Compound; System; Functional; Remark; Result
bare W(110) slab; "reaction MoO2Cl2 → MoO2Cl* + Cl* at a full inhibitor layer of dichlorodimethylsilane (bound by SiMe2Cl2 → SiC2H6* + 2 Cl*; 2.0 per nm²), in-plane cell area 1.48 nm²"; r²SCAN+rVV10; the inhibitors move aside, over an unknown barrier; "interatomic distance between the reacting molybdenum and chlorine atoms at the transition state 2.68 Å; interatomic distance between the reacting molybdenum and tungsten atoms at the transition state 2.66 Å; interatomic distance between the reacting chlorine and tungsten atoms at the transition state 2.69 Å"
clean TiN(100); "reaction MoCl5 → MoCl4* + Cl* at a full inhibitor layer of acetylacetone (enol) (bound by Hacac → C5H7O2* + ½ H2; 3.4 per nm²), less one molecule per cell,, in-plane cell area 1.78 nm²"; r²SCAN+rVV10; an unconfirmed saddle; "interatomic distance between the reacting molybdenum and chlorine atoms at the transition state 2.47 Å; interatomic distance between the reacting molybdenum and titanium atoms at the transition state 3.41 Å; interatomic distance between the reacting chlorine and titanium atoms at the transition state 4.30 Å"
bare Mo(110) slab; "reaction MoO2Cl2 → MoO2Cl* + Cl* at a full inhibitor layer of chlorotrimethylsilane (bound by SiMe3Cl → SiC3H9* + Cl*; 2.0 per nm²), in-plane cell area 1.54 nm²"; r²SCAN+rVV10; "an unconfirmed saddle; the inhibitors move aside, over an unknown barrier"; "TS Mo···Cl distance, shorter reacting contact 2.52 Å; longer reacting Mo–Cl bond distance at the saddle point 2.79 Å; Mo–Mo distance at the reaction center in the transition-state structure 2.62 Å"